Computed values

Formula	System	Theory	Remark	¹⁷O C_Q [MHz]	Electric-field-gradient (EFG) asymmetry η
amorphous InGaZnO4	O atom (bonded to 2 In and 1 Ga at 1.90 to 2.17 Å), defect-free, quenched sample 1	DFT-r2SCAN	such values missed their lab check; a learned potential made the glass	5.19	0.15
amorphous 2:1:1 indium-gallium-zinc oxide	O atom (bonded to 1 Ga and 2 Zn at 1.88 to 1.91 Å), defect-free, quenched sample 5	DFT-r2SCAN	such values missed their lab check; a learned potential made the glass	4.79	0.72